Simulation summary

DFT (PBE) gives Ge<sub>4</sub>Hf<sub>2</sub>Si<sub>2</sub>Ta in C222, No. 21 (remark: doubtful: it includes the strain energy of another functional's geometry) a ΔE<sub>mix</sub> vs. C222 Ta<sub>3</sub>Ge<sub>4</sub>Si<sub>2</sub> and C222 Hf<sub>3</sub>Ge<sub>4</sub>Si<sub>2</sub> of -11.65 meV/atom.
SCAN gives Ge<sub>4</sub>HfSi<sub>2</sub>Ta<sub>2</sub> in P2, No. 3 (remark: doubtful: it includes the strain energy of another functional's geometry) a ΔE<sub>mix</sub> vs. C222 Ta<sub>3</sub>Ge<sub>4</sub>Si<sub>2</sub> and C222 Hf<sub>3</sub>Ge<sub>4</sub>Si<sub>2</sub> of -14.15 meV/atom.